Computed values

Compound; Space group; System; Functional; Remark; Isotropic HFCC for ¹³C [MHz]; ¹³C anisotropic hyperfine parameter b (A∥ = a + 2b) [MHz]; Local spin population from Voronoi analysis [electrons]
4H-SiC; P63mc; Sc on Si's site next to Sc on Si's site, 4H polytype, charge -1, spin 1/2, on the quasi-cubic site of Si and the quasi-cubic site of Si, about C1 symmetry, nucleus: C with 4 Si at 1.89 to 1.92 Å, 3.04 Å from the atom with the most spin; PBEsol on HSE06 geometries; -; 1.67; 4.55; 0.042
C; Fd-3m; Al on C's site next to B on C's site, charge +1, spin 1/2, about Cs symmetry, nucleus: C with 4 C at 1.53 to 1.55 Å, 2.37 Å from the atom with the most spin; DD-PBE0 on HSE06 geometries; probably depends on the cell's size; 9.38; 4.44; 0.030